compound & symmetry & theory & result \\
\hline
SnNi3S4 & P-43m & vdW-DF-C09 & formation energy from the elements -0.19 eV atom⁻¹ \\
SnSbSe & Pnna & B1WC & calculated direct band gap 1.787 eV \\